First-principles data

Compound  Space group  System  Functional  G/A (ballistic) across (001) [×10¹⁵ S/m²]  G/A (ballistic) across (100) [×10¹⁵ S/m²]  G/A (ballistic) across (010) [×10¹⁵ S/m²]  G/A (ballistic) across (110) [×10¹⁵ S/m²]  G/A (ballistic) across (101) [×10¹⁵ S/m²]  G/A (ballistic) across (011) [×10¹⁵ S/m²]
orthorhombic La-Au compound La2Au  Pnma  r2SCAN-relaxed structure, b < a < c  r2SCAN  0.251  0.384  0.406  0.417  0.348  0.387